DFT results

formula	space group	system	functional	volume [Å³ per atom]
CaClI	C2/m	0.5 GPa	r2SCAN+D3(BJ)	33.3